DFT results

Within transition-state theory on RPBE//r2SCAN+rVV10, the reaction O-AlMeCl* + H2O + H2O → O-AlCl(OH)* + CH4 + H2O (co-reactant's ligand exchange; following O-H* + AlMe2Cl → O-AlMeCl* + CH4; the grafted Al is bonded to one O and one OH of the surface) on SiO<sub>2</sub>(101) surface (α-cristobalite) bearing 4.9 OH/nm² as single silanols (1.63 nm² cell) (remark: r2SCAN+rVV10 missed its lab check on barriers) is found to have a log10 of the rate constant of crossing the barrier in s⁻¹ (from the adsorbed state, 100 °C) of -1.6, a log10 of the rate constant of crossing the barrier in s⁻¹ (from the adsorbed state, 200 °C) of 1.2, a log10 of the rate constant of crossing the barrier in s⁻¹ (from the adsorbed state, 300 °C) of 3.1 and a log10 of the rate constant of crossing the barrier in s⁻¹ (from the adsorbed state, 400 °C) of 4.4.
Within transition-state theory on ωB97M-V//r2SCAN+rVV10, the etch step (*Ge)GeF3 + HF(g) + H2O(g) → *GeH + GeF4(g) + H2O(g) (HF breaking the last Ge-Ge back bond, with H2O as the proton's relay; once the site has reacted with 2 HF) on Si<sub>0.5</sub>Ge<sub>0.5</sub>(100)-(2×1), with one H on each dimer atom (1.22 nm² cell) (remark: r2SCAN+rVV10 missed its lab check on barriers; one random arrangement of the alloy) is found to have a log10 of the rate constant of crossing the barrier in s⁻¹ (from the adsorbed state, 25 °C) of -28.3, a log10 of the rate constant of crossing the barrier in s⁻¹ (from the adsorbed state, 250 °C) of -11.4 and a log10 of the rate constant of crossing the barrier in s⁻¹ (from the adsorbed state, 600 °C) of -2.4.